r2SCAN gives LiTa2N3 in P3112, no. 151 a bulk elastic modulus of 277 GPa. r2SCAN predicts that LiAl7O2N6 in P2/m, no. 10 has a bulk elastic modulus of 166 GPa. r2SCAN predicts that B3AsP2 in Cmc21, no. 36 has a bulk elastic modulus of 160 GPa. r2SCAN+rVV10 gives Mg3ZnSe4 in I-42m, no. 121 a bulk elastic modulus of 54 GPa.